Calculations on NbNi3 in P63/mmc with RPBE (remark: +2.94 eV on another face) yield an adsorption energy of C less that of O by RPBE of 3.15 eV.